S substitution for Al at the (112)[1$\bar{1}$0] symmetric tilt GB in CuAl$_{2}$ (θ phase), solute on the most highly compressed Al site, 0.83 nm² of boundary per solute atom by r2SCAN meta-GGA (remark: not checked against measurements; the solute relaxes over 1 Å off that site) -> segregation energy from a substitutional site in bulk CuAl2 (negative if bound) 0.15 eV